We ran DFT-PBE on the (211) surface of Sc3Ir (Pm-3m) (remark: perhaps lowered by a distortion) and found that its surface energy γ is 0.7 J/m^2. We ran DFT (r2SCAN) on LuOF (R-3m) and found that its average volume per atom is 12 Å^3/atom. When Si: the Si(001) surface with 3 Cl, 1 P and 1 Si added, structure 78543f is calculated with PBEsol, the ΔE vs. initial structure is -1.86 eV. When fergusonite LaNbO4 (No. 15) is calculated with DFT (r2SCAN), the magnetic moment is 0.0 Bohr magnetons per atom. We ran r²SCAN+rVV10 on RhSn (No. 221) and found that its mass density is 10.99 g/cm^3, its crystal binding energy relative to isolated atoms is 4.99 eV atom⁻¹ and its Fermi-level density of states is 0.718 per eV per atom. We ran DFT (r2SCAN) on Cu3Se2 (No. 113) (remark: the magnetic order is undecided) and found that its magnetic moment is 0.1 Bohr magnetons per atom. When PdTlPb (Fmmm) is calculated with DFT (r2SCAN), the formation energy from the elements is -0.2 eV atom⁻¹. We ran DFT (r2SCAN) on SrTa2O6 (R32) and found that its magnetic moment is 0.0 Bohr magnetons per atom.